Computed values

MEAM (force field) run on rock-salt titanium monocarbide, uniaxial strain ∥ [110]: +1% finished: energy relative to the unstrained structure = 1.175 meV/atom, uniaxial normal stress (compression negative) = 3.457 GPa
PET-OMAD-S (machine-learned potential) run on SrPtGa3 intermetallic (#107) finished: K0 = 73 GPa
PBEsol run on Mo3AlGa2Sb3 (Fmm2), -2.4% biaxial strain in the (100) plane, other dimensions held finished: DOS within ~0.2 eV of EF = 0.133 states/eV per atom, energy relative to the unstrained structure = 26.48 meV/atom, mean in-plane stress (negative in compression) = -11.25 GPa
r²SCAN+SOC run on hafnium titanium niobium germanide (HfTiNb2Ge2) (#107) finished: mean atomic volume = 17.6 Å^3/atom